First-principles data

MgZnLa2Ge2 in Immm, on the lattice of MgZnLa2Sn2 by SOGGA => near-Fermi-level density of states (DOS, window half-width ≈ 0.2 eV) 0.512 states/eV per atom